According to HSE06 with spin–orbit coupling, electrons in the conduction band of Li<sub>2</sub>ZnCl<sub>4</sub> [#227] has a Seebeck coefficient at 900 K and a carrier concentration of 1e+18 cm⁻³ of -551 μV K⁻¹, a Seebeck coefficient at 900 K and a carrier concentration of 1e+19 cm⁻³ of -356 μV K⁻¹ and a Seebeck coefficient at 900 K and a carrier concentration of 1e+20 cm⁻³ of -181 μV K⁻¹.

At the r²SCAN+rVV10 level, AgBi<sub>5</sub>Te<sub>8</sub> [#216] shows an isochoric specific heat capacity (298 K) of 0.158 J/g·K.

According to r²SCAN with spin–orbit coupling, holes in Ba2YInS5 [Cmc21] has a maximum PF/τ at room temperature of 5.5 ×10¹⁰ W/(m K² s), a maximum PF/τ at 600 K of 15 ×10¹⁰ W/(m K² s) and a maximum PF/τ at 900 K of 21 ×10¹⁰ W/(m K² s).

According to r²SCAN+rVV10, TcCl<sub>4</sub> [#61] (at 300 K) has a median free path of the heat carriers of 12 nm, a median speed of heat-carrying phonons of 1.5 km s⁻¹ and a median heat-carrier lifetime of 8.5 ps.

At the r²SCAN+rVV10 level, chalcopyrite CdSiSb<sub>2</sub> (at 300 K) shows an intragrain lattice thermal conductivity along a for a grain size of 100 nm of 3.0 W/(m K), a lattice contribution to the thermal conductivity along b within one grain of size 100 nm of 3.0 W/(m K) and a lattice thermal conductivity along the c axis within a single 100 nm grain of 2.1 W/(m K).

At the r²SCAN+rVV10 level, Nd<sub>4</sub>N<sub>2</sub>Te<sub>3</sub> [#62] shows a one-dimensional r.m.s. amplitude of vibration of neodymium atoms at 298 K of 0.092 Å, a one-dimensional r.m.s. amplitude of vibration of nitrogen atoms at 298 K of 0.093 Å and a one-dimensional r.m.s. amplitude of vibration of tellurium atoms at 298 K of 0.102 Å.

According to r²SCAN, CuSbF<sub>7</sub> [#74] has a one-dimensional r.m.s. amplitude of vibration of copper atoms at 298 K of 0.118 Å, a one-dimensional r.m.s. amplitude of vibration of antimony atoms at 298 K of 0.138 Å and a one-dimensional r.m.s. amplitude of vibration of fluorine atoms at 298 K of 0.184 Å.

According to r²SCAN, B2 NiAl (remark: without LO-TO splitting) has a highest phonon wavenumber at q = 0 (without LO–TO splitting) of 309 cm^-1.

According to r²SCAN+rVV10, C<sub>8</sub>H<sub>8</sub>Br<sub>2</sub> [#14] has a one-dimensional r.m.s. amplitude of vibration of carbon atoms at 298 K of 0.160 Å, a one-dimensional r.m.s. amplitude of vibration of hydrogen atoms at 298 K of 0.248 Å and a one-dimensional r.m.s. amplitude of vibration of bromine atoms at 298 K of 0.186 Å.

According to r²SCAN with spin–orbit coupling, holes in Mg2(PO4)Cl [Pna21] (remark: The holes are so heavy that they may hop rather than move in bands, which the calculation assumes) has a Seebeck coefficient at room temperature and a carrier concentration of 1e+18 cm⁻³ of 826 μV K⁻¹, a Seebeck coefficient at room temperature and a carrier concentration of 1e+19 cm⁻³ of 628 μV K⁻¹, a Seebeck coefficient at room temperature and a carrier concentration of 1e+20 cm⁻³ of 429 μV K⁻¹ and a Seebeck coefficient at room temperature and a carrier concentration of 1e+21 cm⁻³ of 230 μV K⁻¹.

At the r²SCAN level, Pb<sub>3</sub>P<sub>4</sub>O<sub>13</sub> [#2] shows an rms vibrational amplitude of Pb in the a direction at 298 K of 0.108 Å, a Pb rms displacement from equilibrium along b, ⟨u_b²⟩^(1/2), at 298 K of 0.114 Å, an rms vibrational amplitude of lead in the c direction at 298 K of 0.111 Å, an rms vibrational amplitude of P in the a direction at 298 K of 0.090 Å, a P rms displacement from equilibrium along b, ⟨u_b²⟩^(1/2), at 298 K of 0.092 Å and an rms vibrational amplitude of phosphorus in the c direction at 298 K of 0.092 Å.

At the r²SCAN level, ordered LiTa<sub>0.5</sub>Nb<sub>0.5</sub>O<sub>3</sub> [#146] shows a Ta rms vibrational amplitude per axis at 0 K of 2.7 pm and a Ta rms vibrational amplitude per axis at room temperature of 5.6 pm.